Calculated properties

When N-for-O substitution at the (21-30) 180° domain wall of wurtzite-structure ZnO (an IDB* with a kink every 2½ cells, whose step moves those kinks, charge -1, one defect per 89 Å² of wall) is calculated with PBEsol on r2SCAN+rVV10 geometries (remark: not checked against measurements), the barrier for the same area of wall without the defect is 0.482 eV.

We ran PBEsol on r2SCAN+rVV10 geometries on Zr-for-Zn substitution at the (21-30) 180° domain wall of wurtzite-structure ZnO (an IDB* with a kink every 2½ cells, whose step moves those kinks, charge +2, one defect per 89 Å² of wall) (remark: not checked against measurements) and found that its barrier for the same area of wall without the defect is 0.482 eV.

We ran HSE06 on r2SCAN+rVV10 geometries on fluorine substituting for oxygen at the 180-degree domain wall on (100) in tetragonal BaTiO3 (with a and b clamped to SrTiO3, charge +1, defect at (0.5, 0.5, 0) of the non-polar parent's cell, one defect per 65 Å² of wall, wall moving held flat) (remark: not checked against measurements; may not be converged with the cell's length) and found that its barrier for the same area of wall without the defect is 0.435 eV.

We ran HSE06 on r2SCAN+rVV10 geometries on Ba in place of Al at the 180° domain wall on (11-20) in wurtzite AlN (the armchair inversion boundary, charge -1, one defect per 107 Å² of wall, wall moving held flat) (remark: not checked against measurements) and found that its barrier for the same area of wall without the defect is 2.017 eV.

We ran r2SCAN+rVV10 on Si in place of Hf paired with a vacancy of O at the 180° domain wall on (100) in polar orthorhombic (Pca21) HfO2 (with the tetragonal pattern reversed and the polar layers in register, charge 0, defect at (0, 0, 0) and (0.25, -0.25, 0.25) of the non-polar parent's cell, 3-fold O site, one defect per 51 Å² of wall, wall moving with oxygen crossing the cation plane) (remark: not checked against measurements) and found that its barrier for the same area of wall without the defect is 0.097 eV.

When a vacancy on the O sublattice at the 180° ferroelectric domain wall on (010) in polar orthorhombic (Pca2₁) HfO2 (with the tetragonal pattern reversed and the polar layers in register, which is locally Pbca, at -2% biaxial strain across the polar axis, charge +2, defect at (0.25, 0.75, 0.25) of the non-polar parent's cell, 3-fold O site, one defect per 52 Å² of wall, wall moving with oxygen crossing the cation plane) is calculated with r2SCAN on r2SCAN+rVV10 geometries (remark: not checked against measurements), the barrier for the same area of wall without the defect is 0.758 eV.

We ran PBEsol on r2SCAN+rVV10 geometries on Ge-for-Ga substitution at the (21-30) 180° domain wall of wurtzite-structure GaN (an IDB* with a kink every 2½ cells, whose step moves those kinks, charge +1, one defect per 87 Å² of wall) (remark: not checked against measurements) and found that its barrier for the same area of wall without the defect is 1.095 eV.